DFT results

r2SCAN run on rutile TiO₂ in P4₂/mnm, no. 136, neutral Fᵢ center, 24-atom simulation cell, O-rich chemical potentials (remark: doubtful: it includes the strain energy of another functional's geometry) finished: formation energy = 1.2 eV
BLYP run on ReSTe(001) surface in F4̄3m, no. 216, t_film = 10.2 Å finished: work function = 4.3 eV
PBEsol run on B2 RhAl, neutral V_Al center, 32-atom simulation cell, Rh-rich chemical potentials finished: formation energy = 0.3 eV
PBEsol run on wurtzite GaSb(101̄0) surface in P6₃mc, no. 186, t_film = 14.9 Å finished: ionization potential = 4.5 eV [experiment: GaSb (F-43m): ionisation energy = 4.76 eV]
PBEsol run on Al₄N₃P in P3m1, no. 156, neutral V_N center (site 1 of 3), supercell of 32 atoms finished: density of states within about 0.4 eV of the Fermi level = 0.142 states/eV per atom
LDA run on 2H-SnS₂ in P3̄m1, no. 164 finished: mean electron effective mass = 0.35 electron masses
PBEsol run on VNbTa₂O₁₀ in Pm, no. 6 finished: mean distance from V to its 2 nearest neighbours = 1.672 Å, mean distance from Nb to its 2 nearest neighbours = 1.837 Å
PW91 run on PtCoSi₂(100) surface in Pmn2₁, no. 31, t_film = 8.6 Å finished: density of states within about 0.2 eV of the Fermi level = 0.508 states/eV per atom
rSCAN run on CuTeBr in Fddd, no. 70, sheet, 2-layer finished: electron affinity = 4.3 eV
PBEsol run on 2H-AlP(101̄0) surface, t_film = 13.4 Å finished: ionization potential = 5.7 eV
GFN1-xTB (tight binding) run on B2NP in R3m finished: calculated widest gap near the Fermi level = 1.304 eV, calculated gap between filled and empty levels = 1.304 eV
PBEsol run on Os in P63/mmc, (10-10) surface, 11.8 Å film finished: mean distance to the nearest neighbour = 2.645 Å, distance between the film's outermost nuclei = 10.01 Å, shortest distance between two atoms = 2.624 Å
PET-OMAD-S+D3(BJ) (machine-learned potential) run on Sc₂YN₃(110) surface in I4/mmm, no. 139, t_film = 4.6 Å finished: surface energy = 1.7 J/m²
PBE run on TiHfS₂Se₂, In_Hf center in a sheet, doped with 16.7% indium finished: density of states within about 0.4 eV of the Fermi level = 0.155 states/eV per atom
vdW-DF-C09 run on SnGeSeTe in R3m, (11-20) surface, 10.6 Å film (remark: doubtful: it includes the strain energy of another functional's geometry) finished: surface energy = 0.6 J/m²
PBE+D3(BJ) run on GeSiO₄(001) surface in P2₁/c, no. 14, t_film = 9.4 Å (remark: doubtful: it includes the strain energy of another functional's geometry) finished: surface energy = 1.9 J/m²